Relaxed structures from a DFT study of the aqueous equilibrium [Ni(C10H13N2O8)]⁻ + H2O ⇌ [Ni(C10H12N2O8)(H2O)]²⁻ + H⁺; ligand, in any protonation state: ethylenediaminetetraacetate

They can include metastable forms and fragments. Learned potentials proposed many of the starting structures.

A dissolved species (10 C, 15 H, 2 N, 1 Ni and 9 O atoms, charge -1, triplet), relaxed in B3LYP-D4 in a continuum of water:
37
pbc="F F F"
Ni 0.388 0.746 0.657
O 0.762 -1.927 2.635
C -0.495 -2.226 2.341
O -1.271 -2.551 3.223
C -0.887 -2.205 0.867
N -1.066 -0.856 0.275
C -2.338 -0.258 0.735
C -2.406 1.265 0.592
O -1.301 1.901 0.571
O -3.531 1.801 0.555
C -1.029 -1.012 -1.215
C -0.582 0.239 -1.956
N 0.696 0.74 -1.407
C 1.843 -0.155 -1.679
C 2.276 -1.032 -0.499
O 1.879 -0.67 0.671
O 3.008 -2.007 -0.715
C 0.986 2.142 -1.751
C 1.774 2.849 -0.639
O 1.66 2.37 0.54
O 2.439 3.862 -0.931
H -1.811 -2.794 0.759
H -0.086 -2.716 0.319
H -2.449 -0.454 1.813
H -3.198 -0.722 0.225
H -0.331 -1.828 -1.441
H -2.019 -1.325 -1.585
H -1.323 1.041 -1.868
H -0.484 -0.008 -3.027
H 2.725 0.451 -1.935
H 1.641 -0.802 -2.546
H 1.52 2.23 -2.709
H 0.035 2.686 -1.848
O 0.272 0.908 2.782
H 1.293 -1.598 1.841
H 0.697 1.726 3.085
H 0.715 0.191 3.266

A dissolved species (10 C, 13 H, 2 N, 1 Ni and 8 O atoms, charge -1, triplet), relaxed in B3LYP-D4 in a continuum of water:
34
pbc="F F F"
Ni 0.66 -0.678 0.571
O -0.212 -2.228 -0.439
C -0.178 -2.134 -1.71
O -0.674 -2.968 -2.494
C 0.555 -0.933 -2.313
N 0.92 0.121 -1.34
C 2.353 0.446 -1.384
C 3.189 -0.63 -0.665
O 4.4 -0.721 -0.947
O 2.591 -1.347 0.208
C -0.006 1.276 -1.375
C -1.335 0.917 -0.71
N -1.116 0.493 0.695
C -2.14 -0.402 1.237
C -1.523 -1.308 2.282
O -0.318 -1.534 2.344
O -2.4 -1.855 3.098
C -0.835 1.633 1.597
C 0.637 1.794 1.988
O 1.443 0.863 1.661
O 0.957 2.816 2.626
H 1.466 -1.333 -2.78
H -0.058 -0.514 -3.126
H 2.521 1.389 -0.844
H 2.72 0.576 -2.414
H 0.471 2.114 -0.85
H -0.194 1.601 -2.413
H -1.819 0.09 -1.247
H -2.015 1.783 -0.757
H -2.516 -1.065 0.443
H -3.005 0.13 1.664
H -1.392 1.51 2.537
H -1.184 2.575 1.148
H -1.96 -2.477 3.711

A dissolved species (10 C, 15 H, 2 N, 1 Ni and 9 O atoms, charge -1, triplet), relaxed in B3LYP-D4 in a continuum of water:
37
pbc="F F F"
Ni 1.078 0.36 0.147
O -1.845 2.714 -3.206
C -0.936 1.946 -2.615
O 0.24 1.97 -2.937
C -1.572 1.114 -1.527
N -0.794 -0.011 -0.986
C -0.445 -0.994 -2.036
C 0.853 -1.763 -1.783
O 1.666 -1.293 -0.922
O 1.062 -2.784 -2.47
C -1.648 -0.636 0.07
C -0.873 -1.525 1.028
N 0.193 -0.749 1.692
C 1.284 -1.565 2.244
C 2.612 -0.794 2.251
O 2.722 0.17 1.422
O 3.514 -1.17 3.027
C -0.328 0.225 2.676
C -0.364 1.679 2.19
O 0.267 1.964 1.119
O -0.979 2.508 2.89
H -1.79 1.819 -0.709
H -2.547 0.768 -1.913
H -1.268 -1.71 -2.196
H -0.285 -0.472 -2.989
H -2.128 0.176 0.632
H -2.455 -1.219 -0.404
H -0.41 -2.368 0.5
H -1.577 -1.947 1.766
H 1.056 -1.932 3.258
H 1.436 -2.442 1.598
H -1.336 -0.063 3.015
H 0.315 0.222 3.568
O 2.177 1.615 -1.138
H 2.942 1.137 -1.493
H -1.415 3.294 -3.863
H 1.574 1.755 -1.905

A dissolved species (10 C, 15 H, 2 N, 1 Ni and 9 O atoms, charge -1, triplet), relaxed in B3LYP-D4 in a continuum of water:
37
pbc="F F F"
Ni 0.908 0.703 0.002
O 2.806 0.949 -0.839
C 3.267 -0.114 -1.371
O 4.421 -0.237 -1.831
C 2.336 -1.335 -1.396
N 0.924 -0.93 -1.316
C 0.413 -0.437 -2.614
C -0.249 0.945 -2.566
O -0.08 1.648 -1.517
O -0.885 1.318 -3.573
C 0.037 -1.928 -0.687
C -1.229 -1.257 -0.181
N -0.97 -0.168 0.81
C -2.196 0.641 0.86
C -2.209 1.835 1.785
O -1.252 2.36 2.33
O -3.446 2.294 1.935
C -0.624 -0.731 2.136
C 0.874 -0.942 2.366
O 1.686 -0.349 1.584
O 1.215 -1.648 3.336
H 2.541 -1.949 -2.288
H 2.584 -1.938 -0.511
H 1.249 -0.345 -3.323
H -0.294 -1.157 -3.055
H 0.584 -2.41 0.132
H -0.244 -2.718 -1.404
H -1.772 -0.814 -1.026
H -1.895 -2.014 0.266
H -3.069 0.018 1.127
H -2.395 1.044 -0.145
H -1.156 -1.679 2.313
H -0.939 -0.035 2.925
O 1.116 2.486 1.1
H 1.09 3.26 0.516
H 0.289 2.535 1.635
H -3.439 3.1 2.487

A dissolved species (10 C, 13 H, 2 N, 1 Ni and 8 O atoms, charge -1, triplet), relaxed in B3LYP-D4 in a continuum of water:
34
pbc="F F F"
Ni -0.099 -0.158 -1.091
O -0.629 1.789 -1.413
C -1.366 2.331 -0.527
O -1.752 3.516 -0.555
C -1.838 1.459 0.639
N -1.208 0.121 0.708
C -2.195 -0.959 0.735
C -2.7 -1.227 -0.668
O -3.835 -1.894 -0.707
O -2.091 -0.882 -1.676
C -0.162 0.036 1.758
C 1.11 0.755 1.31
N 1.619 0.168 0.049
C 2.427 1.061 -0.794
C 2.315 0.67 -2.28
O 1.281 0.005 -2.633
O 3.212 1.048 -3.059
C 2.268 -1.146 0.253
C 1.392 -2.352 -0.097
O 1.796 -3.483 0.238
O 0.314 -2.131 -0.74
H -2.927 1.352 0.525
H -1.676 2.01 1.578
H -3.046 -0.758 1.407
H -1.721 -1.893 1.072
H 0.046 -1.025 1.95
H -0.52 0.477 2.703
H 0.906 1.82 1.134
H 1.866 0.691 2.11
H 2.036 2.085 -0.707
H 3.486 1.077 -0.492
H 2.62 -1.249 1.291
H 3.157 -1.22 -0.39
H -4.085 -2.095 -1.631

A dissolved species (10 C, 17 H, 2 N, 1 Ni and 10 O atoms, charge -1, triplet), relaxed in B3LYP-D4 in a continuum of water:
40
pbc="F F F"
Ni 0.835 -0.181 -0.448
O 1.257 1.475 0.672
C 0.701 1.536 1.832
O 0.692 2.551 2.542
C 0.043 0.264 2.369
N -0.101 -0.834 1.382
C 0.281 -2.154 1.945
C 1.599 -2.25 2.731
O 2.604 -1.569 2.358
O 1.606 -3.049 3.695
C -1.507 -0.966 0.909
C -1.985 0.264 0.162
N -1.095 0.66 -0.97
C -1.434 -0.068 -2.213
C -0.859 -1.486 -2.289
O 0.163 -1.743 -1.567
O -1.385 -2.291 -3.079
C -1.242 2.124 -1.168
C -0.144 2.814 -1.974
O 0.994 3.077 -1.35
O -0.318 3.193 -3.121
H 0.672 -0.061 3.208
H -0.93 0.536 2.806
H 0.348 -2.87 1.111
H -0.52 -2.506 2.614
H -1.563 -1.864 0.284
H -2.178 -1.126 1.772
H -3.01 0.09 -0.203
H -2.035 1.11 0.857
H -2.526 -0.101 -2.361
H -1.003 0.471 -3.069
H -1.254 2.601 -0.181
H -2.2 2.34 -1.667
O 2.705 -1.022 -0.126
O 1.685 0.526 -2.315
H 2.806 -1.864 -0.595
H 2.341 1.233 -2.217
H 2.716 -1.252 0.863
H 2.16 -0.209 -2.734
H 1.082 2.604 -0.463

A dissolved species (10 C, 13 H, 2 N, 1 Ni and 8 O atoms, charge -1, singlet), relaxed in B3LYP-D4 in a continuum of water:
34
pbc="F F F"
Ni 0.39 -1.029 -0.067
O 0.648 1.436 3.453
C 0.566 0.519 2.616
O 1.523 0.072 1.902
C -0.774 -0.206 2.436
N -1.114 -0.461 1.01
C -2.002 -1.649 0.908
C -1.139 -2.905 1.046
O 0.102 -2.744 0.717
O -1.625 -3.978 1.417
C -1.674 0.771 0.366
C -1.246 0.818 -1.089
N 0.23 0.555 -1.18
C 0.989 1.777 -0.784
C 2.512 1.613 -0.807
O 3.167 1.967 -1.777
O 3.101 1.119 0.257
C 0.646 0.086 -2.534
C 1.715 -0.996 -2.405
O 1.736 -1.602 -1.262
O 2.455 -1.277 -3.351
H -1.593 0.351 2.912
H -0.676 -1.171 2.954
H -2.801 -1.621 1.664
H -2.468 -1.67 -0.088
H -1.29 1.64 0.915
H -2.77 0.786 0.455
H -1.748 0.027 -1.66
H -1.496 1.788 -1.545
H 0.739 2.577 -1.497
H 0.675 2.086 0.217
H -0.217 -0.385 -3.024
H 0.985 0.917 -3.167
H 2.458 0.79 0.99

A dissolved species (10 C, 15 H, 2 N, 1 Ni and 9 O atoms, charge -1, singlet), relaxed in B3LYP-D4 in a continuum of water:
37
pbc="F F F"
Ni -0.355 0.383 1.553
O -1.041 -0.777 -3.848
C -1.002 -1.527 -2.881
O -0.761 -2.816 -3.05
C -1.194 -1.016 -1.446
N 0.042 -0.911 -0.666
C 0.726 -2.179 -0.384
C -0.261 -3.258 0.085
O -0.581 -3.31 1.302
O -0.723 -4.042 -0.797
C 0.973 0.115 -1.148
C 0.47 1.525 -0.882
N 0.353 1.871 0.574
C 1.678 2.171 1.181
C 2.261 0.922 1.831
O 1.402 -0.009 2.093
O 3.46 0.852 2.115
C -0.661 2.943 0.752
C -2.048 2.304 0.763
O -2.064 1.061 1.124
O -3.059 2.956 0.488
H -1.905 -1.666 -0.919
H -1.658 -0.027 -1.519
H 1.27 -2.56 -1.269
H 1.459 -1.995 0.412
H 1.942 -0.046 -0.657
H 1.168 0.027 -2.234
H 1.146 2.256 -1.351
H -0.519 1.665 -1.334
H 1.544 2.909 1.985
H 2.371 2.594 0.44
H -0.515 3.417 1.733
H -0.575 3.716 -0.026
O -1.08 -1.096 2.571
H -0.824 -1.966 2.12
H -0.694 -1.136 3.46
H -0.744 -3.351 -2.173

A dissolved species (10 C, 15 H, 2 N, 1 Ni and 9 O atoms, charge -1, singlet), relaxed in B3LYP-D4 in a continuum of water:
37
pbc="F F F"
Ni -0.274 0.378 1.582
O -1.209 -0.785 -3.78
C -1.119 -1.532 -2.813
O -0.892 -2.822 -2.99
C -1.229 -1.015 -1.372
N 0.049 -0.903 -0.666
C 0.762 -2.164 -0.431
C -0.18 -3.251 0.109
O -0.402 -3.31 1.347
O -0.704 -4.035 -0.738
C 0.94 0.138 -1.191
C 0.447 1.541 -0.871
N 0.418 1.863 0.594
C 1.782 2.122 1.132
C 2.365 0.851 1.739
O 1.499 -0.063 2.033
O 3.575 0.75 1.962
C -0.56 2.955 0.844
C -1.959 2.349 0.928
O -1.984 1.096 1.258
O -2.969 3.03 0.733
H -1.906 -1.666 -0.802
H -1.7 -0.027 -1.421
H 1.248 -2.543 -1.351
H 1.546 -1.972 0.312
H 1.94 -0.023 -0.765
H 1.066 0.069 -2.288
H 1.09 2.283 -1.369
H -0.569 1.681 -1.26
H 1.713 2.857 1.947
H 2.445 2.531 0.357
H -0.348 3.412 1.822
H -0.501 3.737 0.073
O -0.947 -1.103 2.62
H -0.694 -1.968 2.161
H -1.917 -1.104 2.668
H -0.82 -3.352 -2.112

A dissolved species (10 C, 13 H, 2 N, 1 Ni and 8 O atoms, charge -1, singlet), relaxed in B3LYP-D4 in a continuum of water:
34
pbc="F F F"
Ni -0.881 0.682 -0.354
O -2.677 0.763 0.276
C -2.765 0.412 1.519
O -3.779 0.55 2.209
C -1.483 -0.176 2.12
N -0.632 -0.671 1.005
C -1.132 -2.016 0.612
C -0.829 -2.449 -0.81
O -0.999 -1.753 -1.79
O -0.424 -3.714 -0.868
C 0.84 -0.688 1.284
C 1.588 -0.473 -0.027
N 1.005 0.712 -0.73
C 1.062 0.655 -2.214
C -0.085 1.507 -2.768
O -1.062 1.714 -1.945
O -0.059 1.922 -3.931
C 1.642 1.986 -0.279
C 1.195 2.536 1.087
O -0.032 2.48 1.361
O 2.09 3.065 1.797
H -1.709 -0.968 2.848
H -0.955 0.639 2.632
H -2.231 -2.016 0.669
H -0.76 -2.761 1.328
H 1.134 -1.641 1.748
H 1.056 0.114 1.997
H 1.493 -1.343 -0.686
H 2.661 -0.32 0.162
H 0.898 -0.379 -2.544
H 2.034 0.996 -2.6
H 2.733 1.851 -0.304
H 1.385 2.77 -1.005
H -0.32 -3.987 -1.801

A dissolved species with 12 outer waters (10 C, 39 H, 2 N, 1 Ni and 21 O atoms, charge -1, triplet), relaxed in B3LYP-D4 in a continuum of water:
73
pbc="F F F"
Ni 0.123 0.011 0.352
O -2.344 2.746 -2.738
C -1.679 1.67 -2.365
O -0.587 1.374 -2.833
C -2.451 0.902 -1.317
N -1.807 -0.26 -0.683
C -1.588 -1.361 -1.643
C -0.451 -2.3 -1.257
O 0.399 -1.89 -0.407
O -0.388 -3.411 -1.834
C -2.712 -0.682 0.433
C -2.014 -1.468 1.529
N -0.87 -0.699 2.065
C 0.117 -1.528 2.772
C 1.538 -0.99 2.607
O 1.75 -0.178 1.652
O 2.429 -1.413 3.383
C -1.281 0.485 2.855
C -1.12 1.824 2.133
O -0.438 1.839 1.056
O -1.631 2.841 2.646
H -2.692 1.633 -0.535
H -3.414 0.614 -1.78
H -2.51 -1.944 -1.8
H -1.297 -0.94 -2.615
H -3.145 0.229 0.867
H -3.55 -1.274 0.031
H -1.634 -2.425 1.153
H -2.747 -1.692 2.322
H -0.12 -1.638 3.842
H 0.122 -2.537 2.333
H -2.322 0.386 3.198
H -0.658 0.557 3.758
O 1.363 0.809 -1.127
H 2.146 0.242 -1.372
H -1.741 3.409 -3.242
H 0.797 0.916 -1.922
O 2.887 -2.991 -0.385
H 1.978 -2.612 -0.291
H 2.722 -3.826 -0.878
O 0.051 5.185 -1.184
H 0.501 6.04 -1.113
H 0.691 4.516 -0.812
O 1.788 -5.073 -1.864
H 1.569 -5.871 -1.36
H 0.976 -4.509 -1.82
O 1.582 3.331 0.017
H 1.744 2.542 -0.543
H 0.847 2.996 0.579
O -2.23 -4.293 -3.673
H -2.62 -5.088 -3.282
H -1.598 -3.963 -2.99
O -1.943 4.968 0.864
H -1.212 5.02 0.213
H -1.731 4.215 1.465
O 4.392 0.278 0.95
H 4.715 -0.604 1.232
H 3.449 0.246 1.237
O 3.615 -0.583 -1.574
H 3.418 -1.509 -1.303
H 4.023 -0.202 -0.759
O 4.529 -2.449 1.803
H 3.869 -2.119 2.45
H 3.979 -2.726 1.035
O 2.068 -3.65 4.934
H 2.165 -2.842 4.373
H 2.392 -4.372 4.376
O -0.837 4.582 -3.678
H -0.099 4.282 -4.232
H -0.43 4.84 -2.808
O -4.01 4.209 -0.816
H -3.534 3.694 -1.491
H -3.3 4.481 -0.186

A dissolved species with 12 outer waters (10 C, 39 H, 2 N, 1 Ni and 21 O atoms, charge -1, triplet), relaxed in B3LYP-D4 in a continuum of water:
73
pbc="F F F"
Ni -0.519 -0.414 -0.207
O -2.779 2.936 -2.89
C -2.197 1.783 -2.651
O -1.156 1.434 -3.197
C -2.984 0.983 -1.637
N -2.459 -0.333 -1.238
C -2.375 -1.272 -2.381
C -1.204 -2.248 -2.312
O -0.322 -2.057 -1.414
O -1.159 -3.161 -3.164
C -3.378 -0.857 -0.181
C -2.762 -1.965 0.656
N -1.53 -1.478 1.309
C -0.594 -2.541 1.703
C 0.841 -2.017 1.732
O 1.1 -1.027 0.974
O 1.677 -2.591 2.465
C -1.782 -0.533 2.421
C -1.343 0.908 2.157
O -0.898 1.195 0.999
O -1.436 1.727 3.095
H -3.055 1.614 -0.74
H -4.012 0.891 -2.036
H -3.309 -1.846 -2.491
H -2.233 -0.711 -3.313
H -3.646 -0.016 0.47
H -4.311 -1.218 -0.646
H -2.502 -2.833 0.037
H -3.502 -2.302 1.402
H -0.853 -2.986 2.676
H -0.62 -3.34 0.948
H -2.853 -0.51 2.675
H -1.258 -0.87 3.327
O 0.73 0.691 -1.486
H 1.58 0.248 -1.745
H -2.185 3.552 -3.457
H 0.202 0.842 -2.299
O 2.516 0.292 4.968
H 2.049 1.041 4.525
H 3.077 -0.119 4.27
O 0.462 3.154 -0.295
H 0.721 2.398 -0.869
H -0.168 2.706 0.314
O 3.407 0.322 0.673
H 2.566 -0.179 0.833
H 3.573 0.16 -0.277
O -0.162 5.367 -1.749
H 0.647 5.901 -1.748
H 0.054 4.564 -1.208
O 3.098 -0.512 -2.009
H 2.867 -1.479 -1.942
H 3.5 -0.388 -2.881
O 2.636 2.861 1.439
H 1.906 3.066 0.811
H 2.958 1.975 1.145
O 1.245 2.446 3.783
H 1.725 2.598 2.931
H 0.318 2.259 3.529
O -1.278 4.647 -4.086
H -0.615 4.251 -4.673
H -0.776 4.95 -3.28
O 0.886 -1.956 5.182
H 1.412 -1.122 5.169
H 1.079 -2.349 4.309
O 2.214 -3.022 -1.604
H 1.289 -2.714 -1.44
H 2.095 -3.588 -2.398
O 1.195 -4.405 -3.818
H 1.079 -5.359 -3.691
H 0.327 -4.003 -3.556
O 3.956 -1.137 3.033
H 4.046 -0.589 2.228
H 3.184 -1.714 2.816

A dissolved species with 12 outer waters (10 C, 37 H, 2 N, 1 Ni and 20 O atoms, charge -1, triplet), relaxed in B3LYP-D4 in a continuum of water:
70
pbc="F F F"
Ni 0.311 0.229 -0.291
O -0.535 -1.485 -1.018
C -0.644 -1.542 -2.282
O -1.286 -2.435 -2.883
C 0.082 -0.479 -3.099
N 0.449 0.724 -2.321
C 1.86 1.095 -2.496
C 2.774 0.238 -1.61
O 4.008 0.25 -1.853
O 2.252 -0.405 -0.65
C -0.531 1.826 -2.482
C -1.807 1.534 -1.692
N -1.5 1.33 -0.254
C -2.447 0.474 0.468
C -1.737 -0.243 1.604
O -0.499 -0.351 1.604
O -2.502 -0.743 2.515
C -1.232 2.597 0.464
C 0.241 2.861 0.777
O 1.085 1.95 0.493
O 0.541 3.95 1.31
H 0.994 -0.966 -3.476
H -0.524 -0.211 -3.977
H 2.003 2.137 -2.175
H 2.187 1.025 -3.546
H -0.063 2.751 -2.122
H -0.786 1.974 -3.544
H -2.295 0.626 -2.07
H -2.517 2.366 -1.827
H -2.825 -0.312 -0.203
H -3.317 1.024 0.861
H -1.761 2.599 1.429
H -1.622 3.454 -0.106
H -1.965 -1.287 3.287
O 1.711 -0.645 3.252
H 2.345 0.021 2.883
H 0.903 -0.532 2.71
O -1.383 5.781 1.987
H -0.713 5.101 1.73
H -2.23 5.312 1.946
O 0.305 -0.221 5.547
H 0.947 -0.31 4.797
H 0.766 -0.574 6.323
O 3.254 1.316 2.118
H 3.976 0.956 1.552
H 2.557 1.62 1.494
O -3.681 -2.952 -1.578
H -4.203 -2.166 -1.799
H -2.811 -2.808 -2.021
O -0.63 -3.682 0.649
H -1.583 -3.665 0.896
H -0.55 -2.923 0.027
O -3.365 -3.383 1.12
H -3.528 -3.166 0.169
H -3.377 -2.529 1.581
O 0.633 -3.352 3.042
H 0.24 -3.438 2.134
H 1.236 -2.587 2.996
O -1.355 -2.007 4.306
H -0.831 -1.365 4.853
H -0.659 -2.574 3.871
O 5.333 0.288 0.548
H 5.529 -0.617 0.834
H 4.906 0.185 -0.339
O -1.761 -2.398 -5.587
H -1.582 -2.372 -4.616
H -2.562 -1.865 -5.702
O 5.07 1.829 -3.831
H 6.011 1.9 -3.61
H 4.687 1.262 -3.118

A dissolved species with 12 outer waters (10 C, 37 H, 2 N, 1 Ni and 20 O atoms, charge -1, triplet), relaxed in B3LYP-D4 in a continuum of water:
70
pbc="F F F"
Ni -0.074 0.087 -0.389
O -0.882 -1.622 -1.191
C -0.858 -1.693 -2.464
O -1.241 -2.676 -3.13
C -0.294 -0.496 -3.227
N 0.006 0.683 -2.388
C 1.399 1.133 -2.541
C 2.355 0.244 -1.73
O 3.585 0.316 -1.961
O 1.848 -0.498 -0.83
C -1.04 1.732 -2.471
C -2.27 1.343 -1.644
N -1.899 1.131 -0.222
C -2.762 0.223 0.544
C -1.941 -0.488 1.607
O -0.708 -0.578 1.506
O -2.606 -1.016 2.585
C -1.645 2.398 0.496
C -0.168 2.723 0.702
O 0.685 1.83 0.403
O 0.123 3.844 1.178
H 0.625 -0.848 -3.716
H -0.998 -0.234 -4.032
H 1.498 2.151 -2.14
H 1.721 1.157 -3.594
H -0.613 2.672 -2.099
H -1.346 1.901 -3.516
H -2.71 0.412 -2.025
H -3.034 2.132 -1.736
H -3.156 -0.563 -0.117
H -3.622 0.729 1.01
H -2.093 2.357 1.5
H -2.122 3.243 -0.023
H -1.979 -1.605 3.19
O -1.758 5.795 1.639
H -2.467 5.392 2.161
H -1.117 5.061 1.481
O -4.194 -3.263 1.338
H -4.02 -2.479 1.884
H -3.314 -3.456 0.933
O 0.304 -3.836 2.122
H 1.053 -3.318 1.75
H -0.377 -3.865 1.405
O 2.791 4.336 1.844
H 1.848 4.221 1.585
H 3.1 3.409 1.915
O -1.742 -5.161 -2.121
H -1.593 -4.26 -2.51
H -2.625 -5.422 -2.423
O 4.769 -0.194 0.517
H 4.429 -0.081 -0.401
H 4.35 -1.017 0.823
O -1.696 -3.746 0.259
H -1.431 -2.934 -0.246
H -1.756 -4.427 -0.45
O -1.113 -2.508 3.974
H -0.507 -1.981 4.518
H -0.529 -2.991 3.317
O 4.64 2.195 -3.67
H 4.591 3.034 -3.188
H 4.235 1.534 -3.058
O 2.506 -2.245 1.263
H 2.301 -1.712 0.465
H 2.284 -1.642 2.01
O 2.987 1.504 1.859
H 2.224 1.626 1.246
H 3.643 0.958 1.365
O 1.593 -0.474 3.231
H 0.724 -0.464 2.787
H 2.084 0.288 2.841
